First-principles data

At the r2SCAN+rVV10 level, the clean Ir(100) surface after uptake of 0.9 H atoms/nm² (surface unit cell of 1.18 nm²) shows an initial-state mean Bader charge of the surface iridium atoms that go on to bond 1 added H of -0.06 e, a mean net atomic charge (Bader) after modification, surface Ir with 1 added H neighbors of 0.01 e, a pre-modification average Ir–Ir back-bond distance (bonds that remain unbroken) at surface Ir sites that bind 1 added H of 2.673 Å and a mean d(Ir–Ir) of intact back bonds, post-modification, surface Ir with 1 added H of 2.686 Å.
At the r2SCAN+rVV10 level, anatase TiO2(101) following replacement of oxygen by chlorine on the bare surface, 7.8 O/nm² removed and 2 Cl added per O (surface unit cell of 1.16 nm²) (remark: a rebuilt layer, which a real surface needn't reach) shows a mean Bader charge before the modification, lifted surface Ti bonded to 2 Cl of the added atoms of 2.30 e, an average Bader atomic charge after the modification, for lifted surface Ti bonded to 2 of the added Cl of 2.25 e, a mean intact Ti–O back-bond length prior to modification for a raised surface Ti atom that binds 2 added Cl of 1.967 Å and an average length of the remaining back bonds to O on the modified surface, for lifted surface Ti binding 2 added Cl of 1.939 Å.